Calculated properties

hybrid DFT (HSE06) gives Nb₂PdTe₆ in C2/m, monoclinic (remark: doubtful: it includes the strain energy of another functional's geometry) a ΔHf of -0.53 eV/atom.

MS0 predicts that AlCsTe₂ in C2/c, monoclinic (remark: doubtful: it includes the strain energy of another functional's geometry) has a ΔHf of -0.95 eV/atom.

SevenNet-0 (machine-learned potential) predicts that CoMoNi₂Si₅ in Imm2, orthorhombic has a ΔHf of -0.41 eV/atom.

DFT (PBEsol) predicts that Cs₂In₉Rb in I-4m2, tetragonal has a ΔHf of -0.16 eV/atom.

PET-OMat-S (machine-learned potential) gives AgCuSnTe₃ in P2₁/m, monoclinic a ΔHf of -0.10 eV/atom.

DFT (PBEsol) gives AgK₄Li₃S₈Ti₂ in P1, triclinic a ΔHf of -1.17 eV/atom.

SevenNet-0 (machine-learned potential) gives IrNbTaTi in F-43m, cubic a ΔHf of -0.43 eV/atom.

WC predicts that B₃N₆NaPbSr₃ in R-3m, rhombohedral (remark: doubtful: it includes the strain energy of another functional's geometry) has a ΔHf of -0.89 eV/atom.

r2SCAN+rVV10 predicts that Li2RuBr6 in R-3 (remark: doubtful: it includes the strain energy of another functional's geometry) has a ΔHf of -1.18 eV/atom.

r2SCAN+D4 predicts that As₄La₅S in I4/mmm, tetragonal has a ΔHf of -2.00 eV/atom.

PET-MAD-S 1.6 (machine-learned potential) predicts that AgBiSF2 in Cmcm has a ΔHf of -1.48 eV/atom.

PET-OMAD-S (machine-learned potential) predicts that Ir₂RhY₃Zn₃ in P-62m, hexagonal has a ΔHf of -0.69 eV/atom.